Task: estimate the r²SCAN+D3(BJ) result for a molybdenum atom occupying a tantalum lattice site (Mo_Ta) in monoclinic TaInO4 (substituted fraction x = 1/4) (remark: doubtful: it includes the strain energy of another functional's geometry).
Answer: substitution energy 4.18 eV

Q: What does DFT-PBEsol give for an aluminum atom occupying a gallium lattice site (Al_Ga) in triclinic GaMg2Ba2 (#2) (substituted fraction x = 1/6)?
A: The substitution energy is 0.49 eV.